First-principles data

Q: What does SevenNet-0 (machine-learned potential) give for tetragonal Pt2Cu3 (space group I4/mmm) (remark: doubtful: it relaxed to a cell whose proportions differ from the given one's by over 8%)?
A: The softest optical mode frequency at q = 0 (negative if unstable) is 51.93 1/cm.

Q: What does DFT (PBE) give for β-Sn3N4?
A: The softest optical mode frequency at q = 0 (negative if unstable) is 53.76 1/cm.

Q: What does DFT (PBE) give for orthorhombic ZrTa2 (space group Fmmm)?
A: The softest optical mode frequency at q = 0 (negative if unstable) is 58.55 1/cm.

Task: estimate the DFT (PBE) result for tetragonal ordered AlAs0.5Sb0.5 (space group P-4m2).
Answer: softest optical mode frequency at q = 0 (negative if unstable) 80.83 1/cm

Q: What does MACE-MPA-0 (machine-learned potential) give for tetragonal CaTiO2S (space group P4/mmm)?
A: The softest optical mode frequency at q = 0 (negative if unstable) is -216.9 1/cm.

Task: estimate the PET-MAD-S 1.6 (machine-learned potential) result for orthorhombic ordered Sn0.25Si0.75 (space group Fmm2) (+1% uniaxial strain along [001]).
Answer: softest optical mode frequency at q = 0 (negative if unstable) 112.9 1/cm

Task: estimate the Stillinger-Weber (force field) result for trigonal CdHgZn2S4 (space group P3m1) (+2% biaxial strain in the (10-10) plane).
Answer: softest optical mode frequency at q = 0 (negative if unstable) 34.80 1/cm

Task: estimate the DFT (PBE) result for double perovskite Ba2YNbO6.
Answer: softest optical mode frequency at q = 0 (negative if unstable) -75.32 1/cm

Q: What does DFT (PBE) give for rhombohedral CaPdCl6 (space group R-3)?
A: The softest optical mode frequency at q = 0 (negative if unstable) is 84.76 1/cm.

Q: What does DFT (PBE) give for trigonal ordered InP0.5Sb0.5 (space group P3m1) (+1.5% uniaxial strain along [0001], other dimensions held)?
A: The softest optical mode frequency at q = 0 (negative if unstable) is 39.97 1/cm.

Task: estimate the rigid-ion Morse (force field) result for rhombohedral ordered Mg0.5Zn0.5O (space group R-3m) (-1.5% biaxial strain in the (0001) plane).
Answer: softest optical mode frequency at q = 0 (negative if unstable) 207.0 1/cm

Q: What does PBE+D3(BJ) give for monoclinic Hf3PtS8 (space group P2/m)?
A: The softest optical mode frequency at q = 0 (negative if unstable) is 40.73 1/cm.